DFT results

Ti3ULi4S8 [R-3m, #166] by DFT (r2SCAN) -> principal EFG component Vzz at the Ti site 4.06 ×10²¹ V/m², EFG asymmetry (Ti) 0.22, size of the Ti NMR quadrupolar coupling CQ 24.2 MHz, frequency of the uppermost Ti NQR line 5.17 MHz